Computed values

FeO₆SbV (P4₂nm) | r2SCAN+U | bulk modulus B 226 GPa
BCsF₂O₃Zn₂ (R32) | r2SCAN+rVV10 | bulk modulus B 30 GPa
Mg₂Sb₂Zn (P3m1) | r2SCAN+rVV10 | bulk modulus B 51 GPa
BaO₈P₂Ti (C2/m) | r²SCAN | bulk modulus B 70 GPa
CeNi₂Pt₃ (P6/mmm) | PBE | bulk modulus B 173 GPa
CsNO₃Si₂ (P6₃22) | r2SCAN+rVV10 | bulk modulus B 92 GPa
BeCSiTh₂ (R3m), NM calculation | r²SCAN | bulk modulus B 123 GPa
CsSbZn (P6₃/mmc) | r2SCAN+rVV10 | bulk modulus B 29 GPa
Mo₂RbS₃W (Pm) | r2SCAN+rVV10 | bulk modulus B 43 GPa
Ga₄Ge₃Ni₃ (Im3̄m) | r²SCAN | bulk modulus B 114 GPa
CuLaMg (P6̄2m) | PBE | bulk modulus B 49 GPa
PtRe (P4/mmm) | r²SCAN | bulk modulus B 346 GPa
Pt₃Sn (I4/mmm) | PBE | bulk modulus B 191 GPa
B₃Sc₆Sn₂ (I4/mmm) | r²SCAN | bulk modulus B 84 GPa
AuGeLaZn (Amm2) | r²SCAN | bulk modulus B 89 GPa
MgCN2 (P63/mmc) | r²SCAN | bulk modulus B 106 GPa
Y3Mg13 (Im-3m) | PBE | bulk modulus B 38 GPa
MgMo₂Nd₂O₁₀ (P2₁/c) | r2SCAN+rVV10 | bulk modulus B 70 GPa
Cl₈O₅Re₃ (C2) | r2SCAN+rVV10 | bulk modulus B 27 GPa
PdO (P42/m) | PBE | bulk modulus B 169 GPa
Au₇PPd₂ (P6̄m2) | r²SCAN | bulk modulus B 136 GPa
AgCsF₂ (I4/mcm) | r2SCAN+rVV10 | bulk modulus B 31 GPa
h-BN-type MgO | r2SCAN+rVV10 | bulk modulus B 140 GPa; vs measured: MgO (Fm-3m): bulk modulus 160.3 GPa (isothermal)
L12 Au₃Cu | r²SCAN | bulk modulus B 154 GPa